{"formula": "ordered GaSb₀.₇₅As₀.₂₅", "sg": "I4̄2m, no. 121", "case": "interstitial H", "xc": "DD-RSH-CAM", "charge-state transition level (+/-) referenced to the VBM [eV]": 0.51, "charge-state transition level (+/-) under the CBM [eV]": 0.43}
{"formula": "Ba₃Mg₂Cu₂Sb₄", "sg": "P3̄m1, no. 164", "case": "electrons as charge carriers", "xc": "HSE06 + spin-orbit coupling", "absolute Seebeck coefficient S(T = 900 K) at doping level N = 1e+18 cm⁻³ [μV K⁻¹]": 19}
{"formula": "LiBaAs", "sg": "P6̄m2, no. 187", "case": "Li self-interstitial", "xc": "DD-RSH-CAM", "remark": "further charges may be stable", "charge-state transition level (+/0) referenced to the VBM [eV]": 1.00, "charge-state transition level (+/0) under the CBM [eV]": 0.34}
{"formula": "Y₅Ir₂Zn", "sg": "I4/mcm, no. 140", "xc": "DFT-r2SCAN", "zz component of the Ir electric-field-gradient tensor in its principal axis system [×10²¹ V/m²]": -15.4, "Ir-site field-gradient asymmetry parameter": 0.21, "absolute value of eQV_zz/h at the iridium nucleus [MHz]": 304, "highest nuclear quadrupole resonance frequency of iridium [MHz]": 153}
{"formula": "Ca₂CuZn₂P₃", "sg": "P6₃/mmc, no. 194", "case": "free holes", "xc": "HSE06 + spin-orbit coupling", "max. power factor/τ (T = 300 K) [×10¹⁰ W/(m K² s)]": 7.7, "max. power factor/τ (T = 600 K) [×10¹⁰ W/(m K² s)]": 19, "max. power factor/τ (T = 900 K) [×10¹⁰ W/(m K² s)]": 30}
{"formula": "LaTaN₃", "sg": "Cm, no. 8", "xc": "DFT-r2SCAN", "conduction-band polaron mass [m₀]": 1.1}
{"formula": "SrCa₂Pd₆PtB₂", "sg": "R3̄m, no. 166", "xc": "DFT-r2SCAN", "zz component of the Pt electric-field-gradient tensor in its principal axis system [×10²¹ V/m²]": -29.1, "Pt-site field-gradient asymmetry parameter": 0.00}
{"formula": "LaSc₂Zr", "sg": "R3m, no. 160", "xc": "DFT-r2SCAN", "absolute value of eQV_zz/h at the zirconium nucleus [MHz]": 45.0, "highest nuclear quadrupole resonance frequency of zirconium [MHz]": 13.5}
{"formula": "Ti₂Fe₃Sn₂", "sg": "R3m, no. 160", "xc": "r²SCAN + spin-orbit coupling", "anisotropy constant K [MJ/m³]": 1.10, "MCA energy [meV per magnetic atom]": 0.26}
{"formula": "Ba₃NiO₄", "sg": "R3̄, no. 148", "xc": "r²SCAN+U", "Ba 5p PDOS per atom integrated over occupied states": 5.9, "occupied Ba 5p band center relative to the valence band maximum [eV]": -11.27, "Ni 3d PDOS per atom integrated over occupied states": 8.2, "occupied Ni 3d band center relative to the valence band maximum [eV]": -3.13, "O 2p PDOS per atom integrated over occupied states": 5.4, "occupied O 2p band center relative to the valence band maximum [eV]": -1.69}
{"formula": "Li3NdBi2S6", "sg": "C2/m", "xc": "DFT-HSE06", "remark": "4f levels left out", "computed band gap with SOC [eV]": 2.04, "computed minimum direct band gap with spin-orbit coupling [eV]": 2.34}
{"formula": "SrBiSbO6", "sg": "P-31c", "case": "holes", "xc": "HSE06 + spin-orbit coupling", "remark": "The holes are so heavy that they may hop rather than move in bands, which the calculation assumes", "max. power factor/τ (T = 300 K) [×10¹⁰ W/(m K² s)]": 11, "max. power factor/τ (T = 600 K) [×10¹⁰ W/(m K² s)]": 13, "max. power factor/τ (T = 900 K) [×10¹⁰ W/(m K² s)]": 12}
{"formula": "AlSiO₃(OH)", "sg": "P2₁/c, no. 14", "xc": "DFT-r2SCAN", "m* (hole polaron) [m₀]": 9.5}
{"formula": "Zr₃Mn₂In", "sg": "P4/mmm, no. 123", "xc": "r²SCAN + spin-orbit coupling", "manganese orbital moment m_orb for S ∥ c [μ_B]": -0.004, "Mn orbital moment for magnetization along the a axis [μ_B]": 0.001}
{"formula": "Sr₂In₂O₅(100) covered by YB₆(110)", "xc": "r²SCAN+rVV10", "interface dipole potential [eV]": 2.72}
{"formula": "ordered Cd₀.₂Zn₀.₈Te₀.₈Se₀.₂", "sg": "Imm2, no. 44", "xc": "r²SCAN+rVV10", "root-mean-square displacement of Cd along one axis at 298 K [angstrom]": 0.136, "root-mean-square displacement of Zn along one axis at 298 K [angstrom]": 0.126, "root-mean-square displacement of Te along one axis at 298 K [angstrom]": 0.109, "root-mean-square displacement of Se along one axis at 298 K [angstrom]": 0.113}
{"formula": "Hf₂VZn", "sg": "P4/mmm, no. 123", "xc": "r²SCAN + spin-orbit coupling", "V orbital moment for magnetization along the a axis [μ_B]": -0.111}
{"formula": "zirconium pyrophosphate (ZrP₂O₇)", "sg": "Pnnm, no. 58", "case": "substitutional Nb on the Zr site", "xc": "r²SCAN with HSE06 band edges", "remark": "The perfect crystal gains by a distortion that a defect or a carrier set off in another calculation, so it is probably unstable at 0 K, and these numbers are for the undistorted form", "0–0 transition energy for hole capture starting from charge state 0 [eV]": 3.91, "lattice relaxation energy for hole capture by the 0 charge state [eV]": 1.15, "mean phonon energy ħω for hole capture at q = 0 [meV]": 111, "classical nonradiative hole-trapping barrier (defect charge 0 before capture) [eV]": 1.66, "PL peak position for radiative hole capture by the 0 charge state [eV]": 2.76, "full width at half maximum of the emission band at 300 K for hole capture at charge 0 [eV]": 0.85}
{"formula": "La₂Au₂Sn", "sg": "P4/mbm, no. 127", "xc": "DFT-r2SCAN", "zz component of the Au electric-field-gradient tensor in its principal axis system [×10²¹ V/m²]": 21.5, "Au-site field-gradient asymmetry parameter": 0.33}
{"formula": "ordered Hg₀.₅Cd₀.₅Te₀.₅S₀.₅", "sg": "R3m, no. 160", "case": "free holes", "xc": "HSE06 + spin-orbit coupling", "absolute Seebeck coefficient S(T = 300 K) at doping level N = 1e+18 cm⁻³ [μV K⁻¹]": 111, "absolute Seebeck coefficient S(T = 300 K) at doping level N = 1e+19 cm⁻³ [μV K⁻¹]": 158}
{"formula": "PdAu₂Sb₆", "sg": "P3̄1m, no. 162", "xc": "r²SCAN+rVV10", "zz component of the Au electric-field-gradient tensor in its principal axis system [×10²¹ V/m²]": -2.56, "Au-site field-gradient asymmetry parameter": 0.00}
{"formula": "CaMgGe", "sg": "Pnma, no. 62", "case": "substitutional N on the Ge site", "xc": "DFT-HSE06", "remark": "further charges may be stable", "charge-state transition level (+/0) referenced to the VBM [eV]": 0.04, "charge-state transition level (+/0) under the CBM [eV]": 0.25}
{"formula": "Rh3S8", "sg": "R-3", "xc": "DFT-r2SCAN", "position of the lowest plasmon resonance [eV]": 21.91, "spectral extent of optical hyperbolicity [eV]": 0.01}
{"formula": "Zn₄InGaO₇", "sg": "P6₃/mmc, no. 194", "case": "free holes", "xc": "r²SCAN + spin-orbit coupling", "max. power factor/τ (T = 300 K) [×10¹⁰ W/(m K² s)]": 13, "max. power factor/τ (T = 600 K) [×10¹⁰ W/(m K² s)]": 23, "max. power factor/τ (T = 900 K) [×10¹⁰ W/(m K² s)]": 32}
{"formula": "LaCuAuSi₂", "sg": "I4̄m2, no. 119", "xc": "DFT-r2SCAN", "zz component of the La electric-field-gradient tensor in its principal axis system [×10²¹ V/m²]": 1.17, "absolute value of eQV_zz/h at the lanthanum nucleus [MHz]": 5.82, "highest nuclear quadrupole resonance frequency of lanthanum [MHz]": 1.25}
{"formula": "La₂IrPt₃Sb₄", "sg": "P4̄m2, no. 115", "case": "193Ir Mössbauer parameters", "xc": "DFT-r2SCAN", "Mössbauer quadrupole splitting of iridium [mm/s]": -2.37, "zz component of the Ir electric-field-gradient tensor in its principal axis system [×10²¹ V/m²]": -15.4, "Ir-site field-gradient asymmetry parameter": 0.00}
{"formula": "Sr₂BiGaS₅", "sg": "Cmc2₁, no. 36", "xc": "r²SCAN+rVV10", "rms vibrational amplitude of Sr in the a direction at 298 K [angstrom]": 0.088, "r.m.s. amplitude of vibration of strontium parallel to the b axis at 298 K [angstrom]": 0.122, "square root of the c-axis mean-square displacement (MSD) of Sr at 298 K [angstrom]": 0.109, "rms vibrational amplitude of Bi in the a direction at 298 K [angstrom]": 0.087, "r.m.s. amplitude of vibration of bismuth parallel to the b axis at 298 K [angstrom]": 0.098, "square root of the c-axis mean-square displacement (MSD) of Bi at 298 K [angstrom]": 0.105}
{"formula": "K4Au6S5", "sg": "P-62c", "case": "197Au Mössbauer spectrum", "xc": "r²SCAN+rVV10", "Mössbauer quadrupole splitting of gold [mm/s]": -5.35, "zz component of the Au electric-field-gradient tensor in its principal axis system [×10²¹ V/m²]": -50.0, "Au-site field-gradient asymmetry parameter": 0.23}
{"formula": "Y2ZrFe9", "sg": "R-3m", "xc": "r²SCAN + spin-orbit coupling", "zirconium orbital moment m_orb for S ∥ c [μ_B]": -0.027, "Y orbital moment for magnetization along the a axis [μ_B]": -0.007, "Zr orbital moment for magnetization along the a axis [μ_B]": -0.025}
{"formula": "Cs₃Co₂Cl₈", "sg": "R3̄m, no. 166", "xc": "DFT-HSE06", "computed band-gap energy [eV]": 0.49}
{"formula": "TlAuBr2", "sg": "C2/m", "xc": "r²SCAN+rVV10", "zz component of the Au electric-field-gradient tensor in its principal axis system [×10²¹ V/m²]": -34.5, "Au-site field-gradient asymmetry parameter": 0.38, "absolute value of eQV_zz/h at the gold nucleus [MHz]": 457, "highest nuclear quadrupole resonance frequency of gold [MHz]": 234}
{"formula": "Sb(0001) on CaF2(111) (fluorite structure)", "xc": "r²SCAN+rVV10", "metal–substrate distance [angstrom]": 2.98}